Calculated properties

PbSi4C3Ge2 in P3m1 by optB86b-vdW -> density of states within about 0.2 eV of the Fermi level 0.175 states/eV per atom
gold oxide AuO2 in #63, -0.8% [100] uniaxial strain by PBE+D4 -> density of states within about 0.2 eV of the Fermi level 0.772 states/eV per atom
silver cadmium aluminum oxide AgCd2AlO4 in #10, fixed AgCd2FeO4 cell by GGA-PBE (remark: doubtful) -> density of states within about 0.2 eV of the Fermi level 0.051 states/eV per atom
magnesium tin arsenide MgSnAs2 in #160, -3% [0001] uniaxial strain by LDA (remark: doubtful) -> density of states within about 0.2 eV of the Fermi level 0.092 states/eV per atom
B2 RuAl, at 5 GPa by RPBE -> density of states within about 0.2 eV of the Fermi level 0.798 states/eV per atom, mean Fermi velocity 5.516 10⁵ m/s
praseodymium nitride PrN in #225 by GGA-PBE -> density of states within about 0.2 eV of the Fermi level 2.725 states/eV per atom, mean Fermi velocity 0.571 10⁵ m/s, spin polarisation near the Fermi level 93.95 %, shear modulus (Hill average) 69.52 GPa, Young's modulus (Hill average) 174.4 GPa, elastic constant C11 216.7 GPa
Fe3Pt2Pd3 intermetallic in #115 by GGA-PBEsol -> density of states within about 0.2 eV of the Fermi level 0.907 states/eV per atom, spin polarisation near the Fermi level -57.45 %, largest spin moment on one atom 3.026 μB
Pt3Sb in I4/mmm, +1.5% shear strain between [100] and [001] by GGA-PBEsol (remark: doubtful) -> density of states within about 0.2 eV of the Fermi level 0.180 states/eV per atom
ZrTiPd2Si4 in Pm, -1% biaxial strain in the (100) plane by r²SCAN -> density of states within about 0.2 eV of the Fermi level 0.274 states/eV per atom, energy relative to the unstrained cell 1.667 meV/atom, mean in-plane stress, positive in tension -1.661 GPa
face-centered cubic Rh by GGA-PBEsol -> density of states within about 0.2 eV of the Fermi level 1.292 states/eV per atom, mean Fermi velocity 6.161 10⁵ m/s, shear modulus (Hill average) 175.9 GPa, Young's modulus (Hill average) 440.9 GPa, elastic constant C11 473.4 GPa, elastic constant C12 209.6 GPa; vs expt.: shear modulus = 153 GPa, Young's modulus = 379 GPa (293 K, low reliability), C11 = 413 GPa (single crystal), C12 = 194 GPa (single crystal)
hafnium vanadium platinum silicide Hf2VPtSi4 in #6 by LDA -> density of states within about 0.2 eV of the Fermi level 0.586 states/eV per atom
barium platinum antimonide BaPtSb in #187 by RPBE -> density of states within about 0.2 eV of the Fermi level 0.642 states/eV per atom